Sc4Pt3Cu (Pm, No. 6) by r²SCAN -> nearest neighbours (Sc–Pt) 2.66 Å, nearest neighbours (Pt–Cu) 2.68 Å, nearest neighbours (Sc–Cu) 2.73 Å
EuDyAgS3 (C2/m, No. 12) by r²SCAN -> nearest neighbours (Ag–S) 2.50 Å, nearest neighbours (Dy–S) 2.74 Å, nearest neighbours (Eu–S) 2.97 Å
Ti3PdPtIn3 (P-6, No. 174) by r²SCAN -> nearest neighbours (Ti–Pt) 2.70 Å, nearest neighbours (Ti–Pd) 2.74 Å, nearest neighbours (Pd–In) 2.86 Å
RbB3N2H12 (P21/c, No. 14) by r²SCAN -> nearest neighbours (N–H) 1.02 Å, nearest neighbours (B–H) 1.22 Å, nearest neighbours (Rb–H) 2.82 Å
ScPaGe2O8 (I-4m2, No. 119) by r²SCAN -> nearest neighbours (Ge–O) 1.74 Å, nearest neighbours (Sc–O) 2.16 Å, nearest neighbours (Pa–O) 2.19 Å
La3Pd2Pt2Ge4 (Immm, No. 71) by r²SCAN -> nearest neighbours (Pt–Ge) 2.48 Å, nearest neighbours (Pd–Ge) 2.51 Å, nearest neighbours (La–Ge) 3.23 Å, nearest neighbours (La–Pt) 3.25 Å
SrCd2Ga2 (I4/mmm, No. 139) by r²SCAN -> nearest neighbours (Ga–Ga) 2.48 Å, nearest neighbours (Cd–Ga) 2.78 Å, nearest neighbours (Sr–Ga) 3.44 Å
Ac4NiAl3O12 (I4/mmm, No. 139) by r²SCAN+U -> nearest neighbours (Al–O) 1.85 Å, nearest neighbours (Ni–O) 1.92 Å, nearest neighbours (Ac–O) 2.72 Å
Au6Zn2In (C2/m, No. 12) by r²SCAN -> nearest neighbours (Au–Zn) 2.68 Å, nearest neighbours (Au–In) 2.79 Å
Ac(OH)Br2 (P21/m, No. 11) by r²SCAN+rVV10 -> nearest neighbours (O–H) 0.97 Å, nearest neighbours (H–Br) 2.37 Å, nearest neighbours (Ac–O) 2.42 Å, nearest neighbours (O–Br) 3.21 Å
K2RhOs3O12 (R-3m) by r²SCAN -> nearest neighbours (Os–O) 1.83 Å, nearest neighbours (Rh–O) 1.98 Å, nearest neighbours (K–O) 3.05 Å
YAgHg2F8 (I422, No. 97) by r²SCAN -> nearest neighbours (Y–F) 2.29 Å, nearest neighbours (Hg–F) 2.30 Å, nearest neighbours (Ag–F) 2.51 Å
CsLiSO4 (Pnma) by r²SCAN -> nearest neighbours (S–O) 1.47 Å, nearest neighbours (Li–O) 1.89 Å, nearest neighbours (Cs–O) 3.20 Å
Cu12Zn3Ga (P4/mmm, No. 123) by r²SCAN -> nearest neighbours (Cu–Cu) 2.56 Å, nearest neighbours (Cu–Zn) 2.56 Å, nearest neighbours (Cu–Ga) 2.57 Å
K3Dy2HoS6 (C2/m, No. 12) by r²SCAN+rVV10 -> nearest neighbours (Ho–S) 2.74 Å, nearest neighbours (Dy–S) 2.75 Å, nearest neighbours (K–S) 3.16 Å
C28H20CuN6O8S2 (P-1, No. 2) by r²SCAN+rVV10 -> nearest neighbours (C–S) 1.74 Å, nearest neighbours (Cu–N) 1.96 Å